DFT results

crystal  case  theory  remark  local s spin magnetization inside the PAW sphere [electrons]  spin-up minus spin-down p occupancy of the atom's PAW sphere [electrons]  atomic d spin population ρd within the PAW radius [electrons]
reduced-density amorphous InGaZnO4 (ρ = 5.53 g cm⁻³)  Zn atom (neighbours O at 1.89 and 1.92 Å; nearest metal Zn at 2.45 Å; 2.24 Å from the defect) with the most spin in its sphere at an O vacancy holding one H (charge 0; as H on metal; the missing O was bonded to 1 In and 2 Zn; nearest metals Zn at 1.5 Å, Zn at 2.2 Å, In at 2.3 Å, Ga at 3.0 Å and Zn at 3.4 Å)  r2SCAN meta-GGA  a learned potential made the glass; it may ionize in a larger cell; this form is never the stable one in HSE06  0.095  0.062  0.002
amorphous mixed oxide of indium, gallium and zinc in the atomic proportions 1:1:4  Zn atom (neighbours O at 1.89, 1.92 and 2.05 Å; nearest metal Ga at 2.87 Å; 2.05 Å from the defect) at an O vacancy with one H 2.5 Å away (charge 0; as H on metal; the missing O was bonded to 1 In, 1 Ga and 2 Zn; the metals nearest to the vacant site are Ga at 1.8 Å, Zn at 2.1 Å, In at 2.4 Å, Zn at 2.5 Å and Ga at 3.3 Å)  HSE06 on r²SCAN geometries  a learned potential made the glass; this form is never the stable one in HSE06  0.015  0.034  0.014
amorphous Ga-Zn-O with Ga:Zn = 1:5  Zn atom (neighbours O at 1.92, 1.96, 1.99 and 2.10 Å; nearest metal Zn at 2.77 Å; 4.54 Å from the defect) at an O vacancy with one H 3.4 Å away (charge 0; as H on metal; the missing O was bonded to 1 Ga and 3 Zn; the metals nearest to the vacant site are Ga at 1.6 Å, Zn at 1.9 Å, Zn at 2.4 Å, Zn at 2.5 Å and Zn at 3.3 Å)  r2SCAN meta-GGA  a learned potential made the glass; the structure isn't a minimum in HSE06; this form is never the stable one in HSE06  0.002  0.003  0.003